Computed values

Task: estimate the r2SCAN meta-GGA result for In on the Si site in epsilon-FeSi-type nickel monosilicide (sublattice concentration 1/16) (remark: doubtful: the average over energy may be far from the value at the Fermi level itself, and can even change the other way).
Answer: D(E) averaged from about 0.4 eV below to about 0.4 eV above E$_{F}$ 0.318 states/eV per atom

Q: What does rev-vdW-DF2 give for a neutral S-on-Pt antisite (next to 5 Se and 1 Te) in Pt4SSe4Te3 (space group Cm) (24-atom cell, from the pure elements) (remark: doubtful: it includes the strain energy of another functional's geometry)?
A: The formation energy is 1.46 eV.